Simulation summary

Formula & Symmetry & System & Theory & Remark & Surface energy [J m-2] \\
\hline
(010)-oriented TaWMo surface & Fmm2, #42 & t_film = 4.6 Å & PBE & - & 2.78 \\
(100)-oriented ordered Cd0.8Zn0.2Te surface & Imm2, #44 & t_film = 6.9 Å & PBE & - & 0.22 \\
(001)-oriented Fe2Si surface & I4/mmm, #139 & t_film = 17.6 Å & PBEsol & - & 3.16 \\
(110)-oriented AgCoAl surface & I4mm, #107 & t_film = 12.2 Å & MACE-MPA-0 (machine-learned potential) & - & 1.40 \\
(100)-oriented Ga3PAs2 surface & Pmn2_1, #31 & t_film = 7.9 Å & PET-MAD-S 1.6+D3(BJ) (machine-learned potential) & - & 0.88 \\
(10-11)-oriented trigonal Te surface & P3_221, #154 & t_film = 5.3 Å & PET-OMat-S (machine-learned potential) & - & 0.25 \\
(11-20)-oriented Ti2NCl surface & P-6m2, #187 & t_film = 9.0 Å & PET-OMAD-S (machine-learned potential) & - & 1.13 \\
(10-10)-oriented wurtzite MgSe surface & - & t_film = 18.3 Å & RPBE+D3 & doubtful: it includes the strain energy of another functional's geometry & 0.59 \\